1. PdNi2 [#71]: PET-OMat-S (machine-learned potential) bulk modulus B 186 GPa
2. Hf3ZrO8 [#115], biaxially strained by +1.6% in the (100) plane: DFT (PBEsol) CBM effective mass 0.97 m_e